Computed values

formula	symmetry	case	theory	no. of unpaired e⁻ (charge +2)	no. of unpaired e⁻ (charge +1)	no. of unpaired e⁻ (charge 0)	no. of unpaired e⁻ (charge -1)	on-site magnetic moment of Sb in the +1 charge state, integrated over the PAW sphere [μB]	on-site magnetic moment of Sb in the -1 charge state, integrated over the PAW sphere [μB]
InAlP2	P-4m2	Sb on In's site	DFT-r2SCAN	0.0	1	0.0	1	0.09	0.20